With HSE06, we obtain for ZnRhV (space group P4/nmm, No. 129) a volume of 13.4 Å³ per atom.

With vdW-DF2, we obtain for AlAuSc₂ (space group P4/mmm, No. 123) (remark: without LO-TO splitting) a highest zone-center phonon of 250 cm⁻¹.

Calculations on spinel Ni₂GeO₄ (at 16 GPa) with rigid-ion Morse (force field) (remark: without LO-TO splitting) yield a highest zone-center phonon of 977 cm⁻¹.

With SevenNet-0 (machine-learned potential), we obtain for V₂Nb (space group Fd3̄m, No. 227) a longitudinal speed of sound in a polycrystal of 5.946 km/s, a transverse speed of sound in a polycrystal of 2.459 km/s and an elastic Debye temperature of 334.9 K.

With optB88-vdW, we obtain for AlGa₂InSb₄ (space group P4̄2m, No. 111) a formation energy of -0.16 eV per atom.

With PBEsol, we obtain for PbCoF₆ (space group R3̄, No. 148) a density of states within about 0.2 eV of the Fermi level of 0.761 states/eV per atom, a spin polarisation near the Fermi level of -81.52 %, a shear modulus (Hill average) of 16.60 GPa, a Young's modulus (Hill average) of 31.18 GPa, an elastic constant C11 of 27.68 GPa and an elastic constant C12 of -13.27 GPa.

With WC, we obtain for Ca₄PBiBrCl (space group P2/m, No. 10) a computed band gap of 0.70 eV.

Calculations on Pt₅Os (space group Cmmm, No. 65) with HISS yield a density of states within about 0.2 eV of the Fermi level of 0.894 states/eV per atom.

With HSE06, we obtain for zircon-type VYO₄ a computed smallest direct gap of 4.491 eV. In the lab, it shows a band gap of 3.5 eV (host of activated phosphor).

Calculations on NbW4Mo (space group C2/m) (-1.5% uniaxial strain along [010]) with PBEsol yield a lowest optical phonon at the zone centre (negative if imaginary) of 145.2 cm⁻¹.

With AFQMC, we obtain for Bi₂MgO₄ (space group C2/m, No. 12) a cohesive energy of 4.269 eV/atom.

Calculations on rock-salt RbH (space group Fm-3m) with PET-OMAD-S (machine-learned potential) yield a Poisson's ratio (Hill average) of 0.253, a longitudinal speed of sound in a polycrystal of 3.154 km/s, a transverse speed of sound in a polycrystal of 1.815 km/s and an elastic Debye temperature of 202.2 K.